Calculated properties

## T-phase (P42/nmc) Hf0.5Zr0.5O2 (100) film with 8 layers of metal ions and vacuum on both sides, indexed with a = 3.6 Å, b = 3.6 Å, c = 5.2 Å, alternating Hf/Zr layers, coverage of 1 NH3 per 37 Å² surface cell on each side
r²SCAN+rVV10 results
remark: not checked against measurements; it may have no barrier to the lower form; only metastable
change from the bulk in the spacing between cation layers 1 and 2 (counted from the surface, mean of both faces): -20.4 %
change from the bulk in the spacing between cation layers 2 and 3 (counted from the surface, mean of both faces): 15.6 %
change from the bulk in the spacing between cation layers 3 and 4 (counted from the surface, mean of both faces): -9.5 %
change from the bulk in the spacing between cation layers 4 and 5 (counted from the surface, mean of both faces): 9.3 %